Computed values

When Si on Hf's site next to Si on Hf's site in monoclinic HfO2 (P21/c) (charge +1, spin 1/2, about C1 symmetry, nucleus: Hf with 7 O at 2.03 to 2.27 Å, 3.39 Å from the atom with the most spin) is calculated with DD-PBE0 on HSE06 geometries (remark: the isotropic part lacks core polarization), the ¹⁷⁷Hf Fermi contact hyperfine interaction is -7.33 MHz and the axial part (A∥ − A$_{iso}$)/2 of the ¹⁷⁷Hf hyperfine tensor is 0.75 MHz.
When the dissociation of adsorbed SiH$_3$SiH$_2$SiH$_2$ to adsorbed SiH$_2$SiH$_2$ and SiH$_3$ on Sc/Si-terminated ScSi(010) (c < a < b setting) is calculated with harmonic transition-state theory on RPBE//rev-vdW-DF2 (remark: an adsorbate has partly split), the 200 °C forward rate constant, log10(k/s⁻¹) is 8.5, the 300 °C forward rate constant, log10(k/s⁻¹) is 9.2 and the 400 °C forward rate constant, log10(k/s⁻¹) is 9.7.
When water attack on the SiN_x model cluster Si(NH$_2$)$_3$-NH$_2$ in the aqueous phase with rupture of the Si–N bond (etchant at 1 mol/L, no additional explicit waters, associative path) is calculated with DLPNO-CCSD(T)/CBS//B3LYP-D4 plus ωB97M-V/SMD solvation (remark: this method missed its lab check; the change with temperature is unreliable; ωB97M-V's Si-N barriers are far below those from measured etch rates), the log10 of the Eyring rate constant per bond (s⁻¹) in pure water at 80 °C is -3.1 and the log10 of the Eyring rate constant per bond (s⁻¹) in pure water at 160 °C is -0.9.
When Y$_{Zr}$–C$_{O}$ in ordered Hf$_{0.5}$Zr$_{0.5}$O$_2$ (Pc) (polar orthorhombic phase, Hf and Zr in alternate (001) planes, charge 0, spin 1/2, on the O site with 2 Hf and 1 Zr at a mean 2.11 Å, about C1 symmetry, nucleus: Zr with 7 O at 2.00 to 2.27 Å and 1 C at 2.73 Å, 2.73 Å from the atom with the most spin) is calculated with HSE06 hybrid DFT (remark: this charge is never the stable one; the isotropic part is numerically unsure by about 3 MHz; the isotropic part lacks core polarization), the ⁹¹Zr Fermi contact term A$_{iso}$ is 5.21 MHz.
We ran PBEsol on HSE06 geometries on Vac$_{C}$–Ge$_{C}$ in diamond (C) (charge -1, spin 1/2, about C2h symmetry, nucleus: C with 3 C at 1.51 to 1.54 Å and 1 Ge at 2.00 Å, 2.74 Å from the atom with the most spin, mean of 2 alike) (remark: not a gapped ground state in this method) and found that its ¹³C Fermi contact term a is 4.02 MHz, its ¹³C anisotropic hyperfine parameter b (A∥ = a + 2b) is 2.31 MHz and its Voronoi spin population of the atom is 0.021 electrons.
When a B$_{i}$ center in GaP (+1 charge state, 1 × 10²⁰ defects per cm³, excluding phonon scattering by free carriers) is calculated with PBEsol (partly with r2SCAN force constants) + T-matrix and Boltzmann transport (remark: the same calculation in r2SCAN missed its lab check on dopants that give free carriers; the defect's scattering is probably a little low; from a small supercell, whose images affect the defect strongly), the lattice thermal conductivity at 300 K with a boundary scattering length of 20 nm is 5.85 W/m·K, the lattice thermal conductivity at 300 K with a boundary scattering length of 100 nm is 10.8 W/m·K and the lattice thermal conductivity at 300 K with a boundary scattering length of 1000 nm is 15.9 W/m·K.
When the band of the C-H stretch of CH bonded to two C and Ru (7 modes per cell) at the reacting site after the step RuCp2 → C10H9Ru* + H* (RuCp2 dissociates at a C-H bond of a ring) on pristine Ru(0001) (cell covering 1.0 square nanometres) is calculated with r2SCAN+rVV10 (remark: not checked against measurements; the product may have lower forms), the integrated IR absorption intensity per cell, polarised along the surface normal is 4.5 km/mol.
When an O atom (bonded to 2 In and 2 Zn; 3.12 Å from the defect) at two interstitial H from a split H2 (charge 0; as one H on metal and a hydroxyl; the metals nearest to either H are Zn at 1.7 Å, Zn at 1.7 Å, Zn at 2.3 Å, Zn at 2.4 Å and Zn at 2.6 Å) in amorphous indium zinc oxide with an atomic In:Zn ratio of 1:5 is calculated with r2SCAN meta-GGA (remark: such values missed their lab check; a learned potential made the glass), the ¹⁷O quadrupole coupling C_Q (eQV_zz/h) is 2.56 MHz and the electric field gradient asymmetry parameter is 0.82.
When interstitial H (charge +1; 5.2 Å into the GaN from the interface at the N face (000-1) of GaN; nearest its centre are H at 0.0 Å, N at 1.0 Å and Ga at 1.9 Å) in a stack of Si3N4 on the polar faces of GaN is calculated with PBEsol on HSE06 geometries (remark: atoms' shifts narrowly missed their lab check; one small model of the interface), the defect-induced ΔE$_B$(Ga 2p) (initial state, averaged over 2 atoms 3.4 Å from the defect center) is 0.39 eV.
We ran LAK on r2SCAN geometries on bismuth-doped InSb (F-43m) with a dopant concentration of 4.5×10²⁰ atoms/cm³ (3.12% of the antimony replaced) (periodic dopant array, charge state q = 0, cell fixed to the undoped r2SCAN+rVV10 lattice, no SOC) (remark: not checked against measurements) and found that its relative conduction band velocity at E$_F$ assuming one electron per dopant (doped over undoped, with the dopant-array band-folding correction) is 1.01, its fraction of spectral weight remaining in the unfolded conduction band at the one-electron-per-dopant filling level is 99 %, its bismuth admixture in the conduction band at the level reached if each dopant gave one electron is 1.6 % and its host CB weight on the substitution site before doping (at E$_F$ for one electron per dopant) is 1.5 %.
When the reaction Al(EtCp)(CH3)2* → Al(CH3)2* + (EtCp)* on Al/Ni-terminated NiAl(110) is calculated with r2SCAN+rVV10//rev-vdW-DF2 (remark: the same calculation in rev-vdW-DF2 missed its lab check; an adsorbate's ring lies on the surface, and has nearly left its metal; no saddle was found on the path), the E$_a$ along the proposed path (from the adsorbed reactant) is 0.00 eV.
We ran HSE06 hybrid DFT on a Si vacancy near the interface of SiO2 on 4H-SiC(11-20) (3.8 Å into the 4H-SiC from interface 1, at a site bonded to 4 C) (remark: one site in one model; the defect moves or rebonds away from this site; this method missed its lab check) and found that its isotropic C$\bar{1}$3 hyperfine coupling of the atom with the most spin at charge state 0 is 58.2 MHz.
When a-Ta$_{60}$Al$_{15}$C$_{25}$ (quenched from the melt, no thermal motion) is calculated with LDA + Kubo-Greenwood on PBEsol geometries (remark: the same calculation in r2SCAN missed its lab check on glasses; a learned potential made the glass), the residual resistivity is 184 μΩ cm.
When outward hopping of N atoms at the stepped (211) facet of Rh (nitrogen at 1.4 atoms per nm², moving from its lowest energy minimum at depths of 2.15 to 4.3 Å to its lowest at depths up to 2.15 Å) is calculated with rev-vdW-DF2 (remark: this method missed its lab check), the E$_a$ (overall, without ZPE) is 1.21 eV, the ΔE$_{ZPE}$ (transition state minus initial state) is 0 eV and the frequency factor at 300 °C is 6.1e+12 s⁻¹.
When a Ga atom (bonded to 4 O; 3.99 Å from the defect) at interstitial H (charge +1; as a hydroxyl; nearest metals Ga at 2.3 Å, Ga at 2.6 Å, Ga at 2.7 Å, Ga at 2.7 Å and Ga at 2.9 Å) in amorphous Ga$_2$O$_3$ is calculated with r2SCAN meta-GGA (remark: such values missed their lab check; a learned potential made the glass), the ⁷¹Ga QCC (C_Q) is 7.6 MHz and the electric field gradient asymmetry parameter is 0.87.
We ran DFT (PBEsol) on the band of the umbrella of CH3 bonded to Si (3 modes per cell) at the reacting site before the step O-SiMe3* + Al2Me6 → O-Al2Me5* + SiMe4 (earlier: SiMe3(NMe2) binds at O-H and loses NMe2 as HNMe2) on hydroxylated α-Al$_2$O$_3$(0001) slab bearing 15.3 bridging OH per square nanometer of surface (cell covering 1.4 square nanometres) (remark: not checked against measurements) and found that its integrated IR absorption intensity per cell, polarised along the surface normal is 34 km/mol.
When a Be$_{N}$ center in NNb (P$\bar{6}$m2) is calculated with RPBE on r2SCAN geometries (remark: not checked against measurements), the E$_{sol}$(Be) vs. bulk Be and N$_2$ is 5.12 eV.
We ran LAK on r2SCAN geometries on an In atom (bonded to 5 O; 3.29 Å from the defect) at an O vacancy holding two H (charge +2; as one H on metal and a hydroxyl; the missing O was bonded to 1 In, 1 Ga and 1 Zn; nearest metals Ga at 1.7 Å, In at 2.3 Å, Zn at 2.4 Å, In at 3.3 Å and Zn at 3.4 Å) in amorphous In-Ga-Zn oxide (In:Ga:Zn = 2:1:2) (remark: such values missed their lab check, which had only other elements; a learned potential made the glass) and found that its nuclear quadrupole interaction constant C_Q(¹¹⁵In) is 100 MHz.
We ran r2SCAN meta-GGA on an O atom (bonded to 3 In; 2.58 Å from the defect) at interstitial H (charge +1; as a hydroxyl; nearest metals Zn at 2.4 Å, Ga at 2.5 Å, In at 2.7 Å, In at 2.7 Å and In at 3.0 Å) in amorphous oxide with a metal composition of In:Ga:Zn = 5:1:6 (remark: not checked against measurements; a learned potential made the glass; includes a lasting rearrangement of the glass; without the cell's charged background, about 0.2 eV higher per unit of positive charge; with the core hole its sign may differ) and found that its O 1s binding energy shift without final-state effects, relative to the O average in the defect-free film is -0.40 eV and its initial-state chemical shift of the O 1s XPS binding energy from the same atom's defect-free value is 0.01 eV.
We ran r2SCAN meta-GGA on a P$_{O}$ center in OZn (total magnetic moment 1 μB for q = 0 and 0 μB for q = -1) (remark: from an extrapolated curve; such barriers missed their lab check, and real ones can be far lower) and found that its height of the crossing point above the initial-state minimum in the configuration coordinate diagram, hole capture at q = -1 is 0.13 eV.
When an Ar$_{i}$ center in α-As$_2$Te$_3$ is calculated with r2SCAN+rVV10 (remark: this charge state isn't settled), the distance between Ar and its nearest neighbor Te in the +2 charge state is 3.09 Å and the distance between Ar and its nearest neighbor Te in the 0 charge state is 3.08 Å.
When an ordered monolayer of the sulfonic acid C18H38O3S (R-SO3H → RSO3* + H*, R = octadecyl, H* on a surface anion) on unpassivated (110) face of rutile-structured SnO$_2$ is calculated with optB88-vdW on rev-vdW-DF2 geometries (remark: not checked against measurements; sensitive to the slab's thickness; a small difference, which magnifies errors; at one density or more, not every molecule is bonded to the surface), the reaction energy ΔE$_r$ per molecule inserted into the monolayer (from 3.11 to 4.66 molecules/nm², negative if downhill) is -3.3 eV.
We ran r2SCAN+rVV10 on the band of the antisymmetric C-H stretch of CH3 bonded to two Zn (the higher in wavenumber of 2 such; one mode per cell) at the reacting site after the step AlMe2* → AlMe* + Me* (earlier: AlMe3 monomer dissociates at its bond to Me) on bare a-InGaZnO$_4$ (cell covering 1.2 square nanometres) (remark: one small patch, and a learned potential made the glass; the product may have lower forms) and found that its d$_{avg}$ of the bonds involved in the stretching mode is 1.094 Å and its Cartesian force constant of the bonded pair projected onto the bond axis is 30.3 eV/Å².
We ran HSE06 hybrid DFT on O on N's site next to Zr on Al's site in wurtzite AlN (P63mc) (in its lowest form at each charge) (remark: not checked against measurements) and found that its minimum principal component of the elastic dipole tensor, charge state -1, Fermi level at the valence band maximum (positive for expansion) is 9.6 eV, its middle eigenvalue of the elastic dipole tensor, charge state -1, E$_F$ at the valence band maximum (positive for lattice expansion) is 21.9 eV and its elastic dipole tensor, max. principal value (q = -1, E$_F$ at VBM, > 0 for expansion) is 23.1 eV.
We ran B3LYP-D4/C-PCM on the second intermediate in the aqueous cleavage of the Si-Ge bond of SiH2-Ge on an edge of a ten-atom cage cut from silicon and capped with H, as on a (100) face, with Si elsewhere (a cluster model of SiGe) by HF2⁻ (3 further explicit waters, etchant at 1 mol/L, associative path; at this point: with the bond broken and a new group on the center) and found that its Si-Ge bond distance (bond to the leaving group) is 3.517 Å, its new Si–F bond length is 1.665 Å and its angle of the new bond relative to the bond to the leaving group is 162 deg.
When the reaction O-SiMe2Cl* + H2O → O-SiMe2(OH)* + HCl (co-reactant's ligand exchange; following O-H* + SiMe2Cl2 → O-SiMe2Cl* + HCl; the grafted Si is bonded to one O of the surface) on a-SiO$_2$ surface with an areal OH density of 4.1 × 10¹⁴ cm⁻² (calculated in a cell of 1.45 square nanometers) is calculated with HSE06-D3(BJ)//r2SCAN+rVV10 with a CCSD(T) cluster correction (remark: not checked against measurements; one patch of a glass that a learned potential made), the binding energy of the reactant to the surface (negative if bound) is -0.46 eV, the ΔE$_{rxn}$ (separated reactants → separated products) is -0.13 eV, the reaction energy from isolated reactants to adsorbed products (before desorption) is -0.42 eV and the desorption energy E$_{des}$ of the gaseous product is 0.29 eV.
When BeTe (F$\bar{4}$3m) (stretched along [100], otherwise unconstrained) is calculated with r2SCAN meta-GGA, the E (small strain) is 80 GPa.
We ran r2SCAN meta-GGA on an O atom (bonded to 4 In; 3.43 Å from the defect) at interstitial H (charge -1; as a hydroxyl; nearest metals In at 2.6 Å, In at 2.7 Å, In at 2.7 Å, In at 2.8 Å and In at 2.9 Å) in amorphous oxide with a metal composition of In:Ga:Zn = 2:3:1 (remark: not checked against measurements; a learned potential made the glass; it may ionize in a larger cell; metals trap two of the electrons, and in HSE06 such forms are almost never as stable as charge +1; includes a lasting rearrangement of the glass; without the cell's charged background, about 0.2 eV higher per unit of positive charge; with the core hole its sign may differ) and found that its O 1s binding energy shift without final-state effects, relative to the O average in the defect-free film is 0.26 eV and its initial-state chemical shift of the O 1s XPS binding energy from the same atom's defect-free value is -0.11 eV.
We ran TASK on C substituting for O, with H added, near the a-HfO$_2$/a-In$_3$GaZn$_2$O$_8$ interface (at a depth of 6.4 Å in amorphous In$_3$GaZn$_2$O$_8$ from interface 2) (remark: one site in one model; shallow levels aren't counted; the passivant doesn't stay bonded at the defect; includes a wider rearrangement of the stack) and found that its stable charge state at the a-In$_3$GaZn$_2$O$_8$ VBM is 7 e and its stable charge state at the CBM of amorphous In$_3$GaZn$_2$O$_8$ is 5 e.
When the reactant complex of the gas-phase protolysis Rh(CH2CHCH2)3 + CH3C(O)OH → Rh(CH2CHCH2)2(CH3C(O)O) + CH3CHCH2 (singlet) is calculated with r2SCAN-D4//ωB97X-D3(BJ) (remark: not checked against measurements), the ΔH(298 K) relative to separated reactants is -29.8 kJ mol⁻¹.
We ran ωB97M-V/C-PCM//B3LYP-D4 on the aqueous cleavage of the Ga-N bond of GaCl2(H2O)-NH2 (a cluster model of GaN) by HF (3 further explicit waters, etchant at 1 mol/L, a path on which the metal first binds the new group) (remark: this method missed its lab check; the change with temperature is unreliable; the metal has fewer neighbors than in many solids, so may react far more easily than its film; the metal may hold too few waters; ωB97M-V's barriers on metals are below measured ones) and found that its log10 of the pseudo-first-order Eyring rate constant per bond in s⁻¹ at 80 °C and 1 mol/L etchant is 5.9.
When F on O's site in amorphous In-Ga oxide (In:Ga = 1:1) is calculated with HSE06 hybrid DFT (remark: a learned potential made the glass; not checked against measurements; a lower hop is often missed; one hop doesn't show how mobile it is), the σ$_{site}$ of the lowest single-jump barrier for F migration, charge +1 is 0.71 eV.